First-principles data

Sr7AgCu24O32 in Cmmm
functional: r2SCAN+U
E_f: -1.3 eV per atom